Computed values

Ta3NbO10 [Pm] was studied in HSE06@PBE, where its computed E_gap equals 3.98 eV.
Within r²SCAN, c-boron nitride (+1% isotropic strain within the (001) plane) is found to have a computed E_gap of 4.70 eV. Experimentally, unstrained BN (cubic, F-43m) has a band gap of 6.4 eV.
MgInAlO4 [R3m] (+1% uniaxial deformation along [1-100]) was studied in PBE+D3(BJ), where its computed E_gap equals 2.41 eV.
AlInGa6Sb6As2 [Imm2] (-0.8% uniaxial deformation along [010]) was studied in LDA, where its computed E_gap equals 0.00 eV.
K2PtC2 [P-3m1] (+2% biaxial strain in the (0001) plane) was studied in GGA-PBEsol, where its computed E_gap equals 0.80 eV.
FePtPdNi [Pmmm] (-3.6% biaxial strain in the (001) plane) was studied in rSCAN, where its computed E_gap equals 0.00 eV.
SnGeSi4N8 [Pm] (-2.4% uniaxial strain along [100]) was studied in HSE06@PBE, where its computed E_gap equals 4.08 eV.
Within LDA, chalcopyrite CuInSe2 [I-42d] (+0.75% shear strain between [100] and [001]) is found to have a computed E_gap of 0.00 eV. Measurements on unstrained CuInSe2 (I-42d) find a band gap of 1.04 eV (298 K).